{"compound": "Ga8 Rh1 Se7", "space_group": "Pm", "system": "middle dopant–dopant configuration", "method": "r²SCAN", "remark": "doubtful: it includes the strain energy of another functional's geometry", "pair interaction energy E_int (negative values indicate attraction) [eV]": -0.403}
{"compound": "CaNi2P4", "space_group": "Fddd", "system": "(010) surface, 11.5 Å film", "method": "HSE06", "near-Fermi-level density of states (DOS, window half-width ≈ 0.2 eV) [states/eV per atom]": 0.310}
{"compound": "CaHg", "system": "(110) film, about 10 Å thick, with Cd for the outermost Hg", "method": "r²SCAN", "electron work function [eV]": 3.30}
{"compound": "In1 Pd4 Pt2 (001)", "space_group": "C2/m", "system": "slab thickness = 12.5 Å", "method": "r²SCAN", "surface energy γ [J m⁻²]": 2.12}
{"compound": "Ag3 Co1 Cu3 Ru1", "space_group": "P2/m", "method": "HSE06", "remark": "doubtful: it includes the strain energy of another functional's geometry", "ΔHf [eV per atom]": 0.23}
{"compound": "Al2 Ge1 O9 Ti2", "space_group": "C2/m", "system": "F on the O site (F_O) (site 1 of 7), 1 out of 18", "method": "HSE06", "lattice parameter along the a axis [Å]": 14.88, "unit-cell edge length b [Å]": 5.675, "c [Å]": 7.417, "mean dopant-site bond length (CN = 3) [Å]": 2.124, "volume change per atom [%]": 2.994}
{"compound": "Ag1 Ca1 Sr1 (110)", "space_group": "C2/m", "system": "slab thickness = 16.1 Å", "method": "PBEsol", "average nearest-neighbor distance [Å]": 3.070, "separation of the film's two opposite outermost atomic planes [Å]": 15.14, "minimum distance between any two atoms [Å]": 2.894}
{"compound": "Bi1 Cu1 S2 (100)", "space_group": "Fdd2", "system": "slab thickness = 3.8 Å", "method": "HISS", "ionisation energy [eV]": 5.26}
{"compound": "VRhAs", "system": "(100) film, about 12 Å thick, with Sb for the outermost As", "method": "r²SCAN", "remark": "doubtful", "near-Fermi-level density of states (DOS, window half-width ≈ 0.2 eV) [states/eV per atom]": 0.558, "spin polarization around the Fermi energy [%]": -6.74, "maximum local spin moment [μ_B]": 2.102}
{"compound": "ordered BeZn0.5Cd0.5S0.5Te1.5", "space_group": "C2", "method": "HLE16", "conduction-band effective mass [m₀]": 0.24}
{"compound": "In2 N8 Sc3 Y3", "space_group": "P2/m", "method": "mBEEF", "volume [Å³/atom]": 13.0}
{"compound": "Ca2 Ga4 Ge4 La1 Y1", "space_group": "C2/m", "method": "HSE06", "ΔHf [eV per atom]": -0.63}